Simulation summary

[hybrid DFT (HSE06)] Ba3SiI2 [Fddd, no. 70], (010) face, 10.4 Å slab: mean nearest-neighbor separation = 3.305 angstrom, slab thickness between the outermost nuclei = 7.303 angstrom, shortest interatomic distance = 3.054 angstrom